When the (110) surface of Y2Sc3 [I4/mmm] (9.5 Å film) is calculated with GGA-PBEsol, the E_surf is 1.1 J m-2. We ran HISS+SOC on a (100)-oriented surface of LaSrSi4 [No. 119] (6.6 Å film) (remark: doubtful: it includes the strain energy of another functional's geometry) and found that its E_surf is 1.0 J m-2. We ran r2SCAN meta-GGA on a (10-10)-oriented surface of RhIrTa [No. 194] (3.8 Å film) and found that its E_surf is 2.4 J m-2. When a (10-10)-oriented surface of GaNi2Ca [No. 194] (7.1 Å film) is calculated with MACE-MPA-0 (machine-learned potential), the E_surf is 1.4 J m-2. We ran HSE06 hybrid DFT on a (0001)-oriented surface of InCa3N3 [No. 176] (12.5 Å film) and found that its E_surf is 0.6 J m-2. When a (11-20)-oriented surface of Zn2MgSrGe2 [No. 164] (6.4 Å film) is calculated with DFT-LDA (remark: doubtful: it includes the strain energy of another functional's geometry), the E_surf is 1.1 J m-2. We ran MACE-MPA-0 (machine-learned potential) on the (110) surface of Co3GaAl2 [P4/mmm] (6.0 Å film) and found that its E_surf is 1.9 J m-2. When a (100)-oriented surface of K4H3F [No. 139] (13.7 Å film) is calculated with HSE06 hybrid DFT, the E_surf is 0.1 J m-2. When a (100)-oriented surface of InCuY4 [No. 11] (10.4 Å film) is calculated with PET-MAD-S 1.6 (machine-learned potential), the E_surf is 1.0 J m-2. We ran GGA-PBEsol on a (010)-oriented surface of Pd4Te [No. 43] (6.6 Å film) and found that its E_surf is 1.2 J m-2. We ran r2SCAN+SOC on a (001)-oriented surface of Pt5P2 [No. 15] (3.7 Å film) (remark: doubtful: it includes the strain energy of another functional's geometry) and found that its E_surf is 1.5 J m-2. When the (100) surface of YCuAs2 [I4/mmm] (7.7 Å film) is calculated with SevenNet-l3i5 (machine-learned potential), the E_surf is 0.8 J m-2. We ran vdW-DF3-opt2 on a (11-20)-oriented surface of HgAs2 [No. 164] (11.1 Å film) (remark: doubtful: it includes the strain energy of another functional's geometry) and found that its E_surf is 0.4 J m-2. We ran GGA-PBEsol on the (110) surface of MgCo5Ga4 [P4/mmm] (4.1 Å film) and found that its E_surf is 1.6 J m-2. When the (10-11) surface of Sn4SbP2 [R-3m] (10.5 Å film) is calculated with SevenNet-0 (machine-learned potential), the E_surf is 0.2 J m-2. We ran r2SCAN meta-GGA on a (110)-oriented surface of CuRh5 [No. 12] (13.6 Å film) and found that its E_surf is 2.6 J m-2.